DFT results

formula; space group; system; functional; remark; result
Ti-substituted Pca2₁ ZrO2, 6.25% of cation sites; -; uniform switching with polar-spacer interchange, (001) film, ε_biax = -1%, one quasirandom Zr30Ti2O64 cell; r²SCAN+rVV10; -; "volume per cation site (at the transition state) 33.22 Å³; computed band gap (at the transition state) 3.5 eV"
wurtzite GaN alloyed with Mg and Hf at 8.33% and 8.33% of the cation sites, respectively; -; film orientation (0001), 0% biaxial strain, Ga40Mg4Hf4N48 simulation cell, one quasi-random structure; r²SCAN+rVV10; not checked against measurements; electromechanical coupling kt² 4.4 %
amorphous InGaZnO4 with 6.9 OH per nm²; -; "reaction O-H* + O-MoO2Cl* → (O)2MoO2* + HCl (later ligand exchange; following O-H* + MoO2Cl2 → O-MoO2Cl* + HCl; the grafted Mo is bonded to one O and one OH of the surface), 1.16 nm² cell"; ωB97M-V//r²SCAN+rVV10; "r2SCAN+rVV10 missed its lab check on barriers; one patch of a glass that a learned potential made"; "activation barrier 0.76 eV; reverse barrier (from the adsorbed products) 0.19 eV; overall barrier (largest rise from any state to a later one, desorption included) 0.99 eV"
anatase cell of 16 TiO2 units with 1 of its titanium atoms replaced by zirconium; -; space group P-4m2, zero stress; r²SCAN+rVV10; not checked against measurements; "shortest lattice constant 3.789 Å; middle lattice constant 3.789 Å; longest lattice constant 9.614 Å; volume per formula unit 34.50 Å³; largest displacement from an ideal site 0.12 Å"
Mo(100) surface carrying 2.5 adsorbed nitrogen atoms per nm², with no termination before adsorption; -; reaction 1/2 N2(g) → N(surface), periodic surface cell, 0.79 nm² in area; rev-vdW-DF2//r²SCAN+rVV10; "r2SCAN+rVV10 missed its lab check; r2SCAN+rVV10's magnetism here may be an artefact"; "mean reaction energy (from zero up to this coverage) -2.51 eV; mean reaction energy (from 1.3 per nm² up to this coverage) -2.61 eV"
H/Si(111) at a coverage of one H on every top-layer Si atom; -; "etch step (*Si)2Si(OH)2 + H2O(g) → (*Si)Si(OH)3 + *SiH (H2O breaking the Si-Si back bond; once the site has reacted with 1 H2O), simulation box with 1.15 nm² in-plane area"; HSE06-D3(BJ)//r²SCAN+rVV10 with a ωB97M-V cluster correction; r2SCAN+rVV10 missed its lab check on barriers; "activation barrier (from the adsorbed state) 1.33 eV; transition-state energy (relative to the separated reactants) 0.90 eV; reverse barrier 1.70 eV"
amorphous 2:2:1 indium-gallium-zinc oxide; -; "Zn atom (bonded to 4 O; to 5 O without the defect; 3.96 Å from the defect) at interstitial H (charge -1; as a hydroxyl; nearest metals Ga at 2.3 Å, In at 2.6 Å, In at 2.7 Å, Ga at 2.7 Å and In at 2.9 Å)"; r²SCAN; "such values missed their lab check; a learned potential made the glass; the structure isn't a minimum in HSE06; metals trap two of the electrons, and in HSE06 such forms are almost never as stable as charge +1"; "quadrupole coupling C_Q of ⁶⁷Zn 23.0 MHz; field-gradient asymmetry η 0.43"
the reaction SiHI3* → SiHI2* + I* on Ru/Si-terminated CsCl-type RuSi(110); -; -; optB88-vdW//rev-vdW-DF2; "the same calculation in rev-vdW-DF2 missed its lab check; it probably has a faster way to split; DFT didn't follow the whole path"; "activation barrier from the adsorbed reactant 0.09 eV; energy of the transition state relative to the gas-phase reactant -1.06 eV"
gas-phase ion-pair formation e⁻ + Sn(OH)(acac) → Sn(acac)⁺ + OH⁻ + e⁻; -; acac: acetylacetonato; PBE0-D3(BJ)//ωB97X-D3(BJ); not checked against measurements; thermochemical threshold energy at 0 K 7.97 eV
amorphous phase of HfO2; -; reaction Hf-O + H2 → Hf-H + H-O of one molecule with one Hf-O bond, one typical site: 2 Å bond, attacked Hf with 5 O neighbors, leaving O with 4 Hf neighbors, angles to the bond 102°, 108° and 123°; r²SCAN on r²SCAN+rVV10 geometries; "barely checked against measurements; a learned potential made the glass; other bonds change too; probably about 0.2 eV too low, to judge by coupled cluster on molecules; the search is unsure in glasses with a metal; the attacked bond doesn't fully break; a higher saddle may lie on the way"; transition-state energy (relative to the free gas and the empty glass) 2.10 eV
niobium metal; -; orientation-averaged, single crystal, diffuse surface scattering (p = 0); r²SCAN + a Boltzmann size-effect model; "not checked against measurements; the phonons aren't converged"; "square-wire resistivity at 295 K (5 nm wide) 27.3 μΩ cm; square-wire resistivity at 295 K (10 nm wide) 23.3 μΩ cm; square-wire resistivity at 295 K (20 nm wide) 21.4 μΩ cm; square-wire resistivity at 295 K (50 nm wide) 20.3 μΩ cm"
near-interfacial nitrogen vacancy in the Si3N4/Si(001) system; -; distance to interface 1 = 2.1 Å, in a-Si3N4, Si coordination number 3; HSE06; one site in one model; "net spin moment (charge state 0) 1 μB; shortest distance across the vacancy, Si-Si (charge state 0) 2.40 Å; largest Hirshfeld spin of one atom, on Si (charge state 0) 0.42 μB"
isolated system of one neutral selenium atom and one neutral cesium atom; -; lowest state identified, atoms colliding head-on, vs. initial relative kinetic energy; scalar-relativistic Hartree-Fock; not checked against measurements; "distance of closest approach (at 1000 eV) 0.685 Å; distance of closest approach (at 3000 eV) 0.4801 Å"
BaPtAs2; Cmcm; r2SCAN structure, axes c < a < b; PBEsol + Boltzmann transport with a constant mean free path; "the same calculation in r2SCAN missed its lab check; so anisotropic that a polycrystal's value can lie far from the mean"; "ordinary weak-field Hall coefficient at 295 K (negative if electron-like) (field along a) -6.69 ×10⁻¹⁰ m³/C; ordinary weak-field Hall coefficient at 295 K (negative if electron-like) (field along b) 1.52 ×10⁻¹⁰ m³/C; ordinary weak-field Hall coefficient at 295 K (negative if electron-like) (field along c) 9.02 ×10⁻¹⁰ m³/C; ordinary weak-field Hall coefficient at 295 K (negative if electron-like) (averaged over directions) 1.28 ×10⁻¹⁰ m³/C"
4H-carborundum; P6_3mc; aluminum dopant on a carbon site, polytype: 4H, site: C (hexagonal), charge: -1 e; r²SCAN; -; "distance from Al to Si (the 3 nearest Si) 2.17 Å; stretching force constant between Al and Si (the 3 nearest Si) 17.8 eV/Å²; distance from Al to Si (the 4th nearest Si) 2.20 Å; stretching force constant between Al and Si (the 4th nearest Si) 15.9 eV/Å²"
disilicon dinitride oxide; Cmc2_1; complex formed by a silicon-site vacancy and a fluorine dopant on an oxygen site, charge -2, spin 1/2, about C1 symmetry, nucleus: N with 2 Si at 1.62 Å, 3.11 Å from the atom with the most spin; r²SCAN on HSE06 geometries; the sign means little, as η is near 1; quadrupole coupling eQVzz/h of ¹⁴N -0.95 MHz
midpoint of the 1/6[11-2](111) slip path in a random fcc Cu0.833Zn0.167 alloy; -; solute atoms not allowed to segregate; RPBE on r²SCAN geometries; not checked against measurements; generalized stacking fault energy 127 mJ/m²
single Au adatom on suspended graphene containing a divacancy with its 4 edge atoms alternately replaced by N and O; -; relaxed adsorption geometry; r²SCAN+rVV10; -; "Bader charge of Au -0.10 e; Hirshfeld moment of Au 0.21 μB; net spin moment 1 μB; shortest Au-C distance 2.12 Å"
beta-Ga2O3; C2/m; vacancy of Ga next to interstitial H, charge -2, on the Ga site with 4 O at 1.84 to 1.87 Å, the Ga site with 4 O at 1.84 to 1.87 Å and the Ga site with 4 O at 1.84 to 1.87 Å, atom: O with 1 H at 0.97 Å and 2 Ga at 1.94 Å, 1.0 Å from the defect; HSE06 ΔSCF on r²SCAN geometries; such values missed their lab check; "core-level O 1s binding-energy shift (relative to the same site in the perfect crystal) 0.64 eV; core-level O 1s binding-energy shift (relative to the mean over O's sites in the perfect crystal) 0.41 eV"
cubic yttrium(III) oxide; Ia-3; nitrogen dopant on an oxygen site, charge +2, spin 1/2, about C1 symmetry, nucleus: Y with 5 O at 2.17 to 2.28 Å and 1 N at 2.55 Å, 2.55 Å from the atom with the most spin, mean of 2 alike; HSE06; the isotropic part lacks core polarization; "principal ⁸⁹Y hyperfine value (smallest in size) -10.9 MHz; principal ⁸⁹Y hyperfine value (middle in size) -11.0 MHz; principal ⁸⁹Y hyperfine value (largest in size) -19.7 MHz"
bixbyite In2O3; Ia-3; W on In's site next to a vacancy of In, charge 0, on the In site with 6 O at 2.18 Å and the In site with 6 O at 2.13 to 2.23 Å, atom: In with 6 O at 2.09 to 2.45 Å, 3.4 Å from the defect; PBEsol ΔSCF on r²SCAN geometries; such values missed their lab check, which had only other elements; "core-level In 3d binding-energy shift (relative to the same site in the perfect crystal) 0.31 eV; core-level In 3d binding-energy shift (relative to the mean over In's sites in the perfect crystal) 0.32 eV"
gas-phase electron–CoOI2 collision process yielding the CoI2⁺ fragment ion, a neutral O atom and 2 free electrons; -; -; B2GP-PLYP-D3(BJ)//ωB97X-D3(BJ); "not checked against measurements; a ground state's spin is unsure"; thermochemical threshold energy at 0 K 11.13 eV
F occupying the oxygen site in amorphous 2:1:1 In-Ga-Zn oxide; -; relative to half a molecule each of F2 and O2, electron chemical potential at the CBM, O site originally bonded to In at 2.02, 2.06 and 2.12 Å; HSE06 (relaxed in HSE06); "a learned potential made the glass; not checked against measurements; one site in one model; the ion has left its site, so it's more like an interstitial near a neutral vacancy"; formation energy (charge -1) -0.24 eV
In2O3 (cubic, Ia-3) with a substitutional Hf content of 9.5×10²⁰/cm³ (3.12% of In lattice sites); -; periodically repeated neutral dopants, site with 6 O neighbors and point symmetry 2, r2SCAN lattice constants of the pristine host, no SOC; LAK on r²SCAN geometries; "the same calculation in HSE06 missed its lab check; another form is close in energy, and other methods may prefer it"; computed change in the band gap on doping (between the host-like band edges) 0.084 eV
amorphous Si36N22C28H54 (SiCN:H, [H] = 39 at.%); -; reaction Si-C + HF → Si-F + H-C of one molecule with one Si-C bond, site: one bond selected for low TS energy, length: 1.87 Å, attacked Si neighbours: 4 C, leaving C neighbours: 1 H + 3 Si, angles to the bond at C: 85°, 104°, 123°; PBE0-D3(BJ) on r²SCAN+rVV10 geometries; "barely checked against measurements; the glass is a bond-switching model; probably about 0.2 eV too low, to judge by coupled cluster on molecules"; "transition-state energy (relative to the free gas and the empty glass) 0.70 eV; activation barrier (from the molecule's lowest state beside the bond) 1.20 eV"
gadolinium-doped Hf0.5Zr0.5O2 in the polar Pca2_1 phase, Gd on 6.25% of cation sites with compensating V_O on 1.56% of O sites; -; (001) film, equibiaxial strain -2%, one SQS realization (Hf15Zr15Gd2O63), lowest unconstrained path found for polarization switching in 32 f.u.; r²SCAN+rVV10; "not checked against measurements; the path passes a structure below both polar states"; switching barrier 28.9 meV per formula unit
CH3C(O)CCHC(CCH)CH(CH)CH2(a) → CH3C(O)CCHC(CCH)CH(C)CH2(a) + H(a) on the Ru(10-15) facet; -; -; harmonic transition-state theory on RPBE//rev-vdW-DF2; -; "log10 of the forward rate constant in s⁻¹ (200 °C) 11.9; log10 of the forward rate constant in s⁻¹ (300 °C) 12.2; log10 of the forward rate constant in s⁻¹ (400 °C) 12.4; log10 of the backward rate constant in s⁻¹ (300 °C, per site at unit coverages) 10.7"
the gas-phase dissociative ionization e⁻ + Ru(C2H4)(CO)2 → Ru(CO)2⁺ + C2H4 + 2 e⁻; -; -; ωB97M-V//ωB97X-D3(BJ); "not checked against measurements; unsure, as CCSD(T) disagrees"; thermochemical threshold energy at 0 K 8.71 eV
the gas-phase protolysis Hf(CH3O)4 + HCl → Hf(CH3O)3Cl + CH3OH; -; -; PW6B95-D3(BJ) on a saddle from the learned potential OrbMol-v2; "not checked against measurements; DFT didn't confirm this saddle"; transition-state electronic energy relative to the separated reactants (singlet path) -24.3 kJ/mol
bare MgO(100); -; "etch step *OH + *OH → *O + H2O(g) (H2O forming from OH and a neighbouring OH; once the site has reacted with 2 HF), 1.41 nm² cell"; rev-vdW-DF2//r²SCAN+rVV10; "not checked against measurements; a better way to the gas may need less"; desorption energy of the gaseous product 1.42 eV
fluorinated wurtzite ZnO (10-10) surface with an F coverage of 11.9 nm⁻²; -; reaction Zn* + 2 F* + Zn(C2H5)2(g) → Zn vacancy + 2 ZnF(C2H5)(g) at a top Zn atom (originally bonded to 4 F and 1 O), periodic surface cell, 1.34 nm² in area; r²SCAN+rVV10; "this method missed its lab check on which materials etch; the surface is metastable, as it has a lower form"; overall reaction energy per atom removed 2.16 eV
near-interface Si_C defect in SiO2/4H-SiC(11-20); -; at a depth of 3.7 Å in the 4H-SiC from interface 2, site bound to 4 Si; HSE06; "one site in one model; a metastable level; includes a wider rearrangement of the stack; not converged with the cell's size; this method missed its lab check; includes rebonding"; "vertical level above valence band of 4H-SiC (charge 0 to +1) 0.05 eV; relaxation energy after the vertical transition (charge 0 to +1) 1.00 eV; mass-weighted displacement ΔQ between the charge states (+1/0) 16.4 amu^½ Å"